Computed values

crystal	symmetry	case	functional	remark	net magnetic moment [μB/atom]
monoclinic Fe₂Hf₃Si₄	C2/m, no. 12	(010)-oriented surface, film 7.8 angstroms in thickness	PBEsol	-	0.24
orthorhombic RhCo₅Ni₂	Pmmn, no. 59	(100)-oriented surface, film 6.0 angstroms in thickness	r²SCAN	-	1.48
orthorhombic Ti₂VO₄	Fdd2, no. 43	-	PBEsol	-	0.14
monoclinic GdBiO₃	Cm, no. 8	-	PBEsol	-	1.40
rhombohedral EuCa₆	R3̄, no. 148	-	r²SCAN	-	1.12
tetragonal ScMnCo₂C	P4/mmm, no. 123	-	r²SCAN	-	0.75
Mn3Fe	I4/mmm	(100) surface, 7.0 Å film	PBEsol	doubtful	1.04
orthorhombic Fe₄Ni₅	Immm, no. 71	(010)-oriented surface, film 13.2 angstroms in thickness	PBEsol	doubtful: a label or description may not fit the structure that was computed	1.58
orthorhombic In₂CrTeO₈	Cmmm, no. 65	(010)-oriented surface, film 6.9 angstroms in thickness	MS0	-	0.17
orthorhombic Ni₂Pt₂Ag₅	Immm, no. 71	-	r²SCAN	-	0.20
ScFeO3	Pnma	-	PBEsol	-	0.20
orthorhombic IrCo₆Ni₅	Immm, no. 71	(001)-oriented surface, film 15.7 angstroms in thickness	r²SCAN	-	1.34
CoPt2Ni	-	(100) film, about 9 Å thick ({110} on the underlying tetragonal axes), with Pd for the outermost Pt	r²SCAN	-	0.97
orthorhombic Mn₂CoCuZn₄	Pmmm, no. 47	-	BEEF-vdW	-	0.84
monoclinic FeBi₂F₈	C2/m, no. 12	(001)-oriented surface, film 8.8 angstroms in thickness	HISS	-	0.36
orthorhombic Mn₆Co₅Ga	Cmmm, no. 65	(010)-oriented surface, film 18.1 angstroms in thickness	PBEsol	-	1.96
tetragonal CsCuF₃	P4/mbm, no. 127	-	vdW-DF-cx	-	0.00
CoPt2Ni4	C2/m	-	HSE06	-	0.93
tetragonal Rb₂VF₂Br₄	I4/mmm, no. 139	(101)-oriented surface, film 11.6 angstroms in thickness	LDA+U	-	0.11
tetragonal Fe₃Co₂Pd	P4/mmm, no. 123	(110)-oriented surface, film 5.8 angstroms in thickness	HSE06	-	2.21
hexagonal Fe₃PbGe₂	P6/mmm, no. 191	-	r²SCAN	-	1.05
MgZn3O4	-	(100) film, about 11 Å thick, with Cu for the outermost Zn	HSE06	-	0.15
tetragonal CoPdNi₂	I4̄m2, no. 119	(100)-oriented surface, film 7.1 angstroms in thickness	rMS-RPBEl	-	0.98
tetragonal IrPt₄Ni₅	P4/mmm, no. 123	(110)-oriented surface, film 7.6 angstroms in thickness	PBEsol	-	0.31